At the r²SCAN-D4//ωB97X-D3(BJ) level, the gas-phase dissociative electron attachment e⁻ + MoMeF → MoMe + F⁻ (remark: not checked against measurements) shows a thermochemical threshold at 0 K of 1.90 eV. According to ωB97M-V//ωB97X-D3(BJ), the gas-phase ion-pair formation e⁻ + SiCl2(SMe) → SiCl(SMe)⁺ + Cl⁻ + e⁻ (remark: not checked against measurements) has a thermochemical threshold at 0 K of 7.93 eV. According to PBE0-D3(BJ)//ωB97X-D3(BJ), the gas-phase dissociative ionization e⁻ + SiFClBrI → SiFClI⁺ + Br + 2 e⁻ (remark: not checked against measurements) has a thermochemical threshold at 0 K of 11.75 eV. According to ωB97M-V//ωB97X-D3(BJ), the gas-phase dissociative electron attachment e⁻ + YCl3(NCMe) → YCl2(NCMe)⁻ (rearranged) + Cl (NCMe: acetonitrile) (remark: not checked against measurements) has a thermochemical threshold at 0 K of 1.67 eV. At the B2GP-PLYP-D3(BJ)//ωB97X-D3(BJ) level, the gas-phase dissociative ionization e⁻ + TaMeCl → TaCl⁺ + CH3 + 2 e⁻ (remark: not checked against measurements; a ground state's spin is unsure) shows a thermochemical threshold at 0 K of 10.43 eV. At the B2GP-PLYP-D3(BJ)//ωB97X-D3(BJ) level, dissociative electron attachment to gas-phase Ir(OH) giving OH⁻ and Ir (remark: not checked against measurements) shows a thermochemical threshold at 0 K of 1.57 eV. According to B2GP-PLYP-D3(BJ)//ωB97X-D3(BJ), the gas-phase dissociative ionization e⁻ + Ir(Me-amd)2 → Ir(Me-amd)⁺ + Me-amd + 2 e⁻ (Me-amd: N,N'-dimethylacetamidinato) (remark: not checked against measurements) has a thermochemical threshold at 0 K of 11.21 eV. At the r²SCAN-D4//ωB97X-D3(BJ) level, the gas-phase dissociative ionization e⁻ + SiH2Cl → SiHCl⁺ + H + 2 e⁻ (remark: not checked against measurements) shows a thermochemical threshold at 0 K of 11.64 eV. According to PBE0-D3(BJ)//ωB97X-D3(BJ), the Co(CO)(NO)(PH₃)⁻ + CO channel of dissociative attachment to Co(CO)₂(NO)(PH₃) in the gas phase (remark: not checked against measurements) has a thermochemical threshold at 0 K of 0.40 eV. According to PBE0-D3(BJ)//ωB97X-D3(BJ), the SeOBr₂ + O⁺ + 2e⁻ channel in the electron ionization of gas-phase SeO₂Br₂ (remark: not checked against measurements) has a thermochemical threshold at 0 K of 16.03 eV. At the CCSD(T)//ωB97X-D3(BJ) level, the polar dissociation of an isolated V(O)H molecule to VO⁺ and H⁻ by electron impact (remark: not checked against measurements; some of this molecule's thresholds have a large triples correction) shows a thermochemical threshold at 0 K of 9.07 eV. According to PBE0-D3(BJ)//ωB97X-D3(BJ), the gas-phase ion-pair formation e⁻ + MgCl(OMe) → Mg(OMe)⁺ + Cl⁻ + e⁻ (remark: not checked against measurements) has a thermochemical threshold at 0 K of 8.63 eV.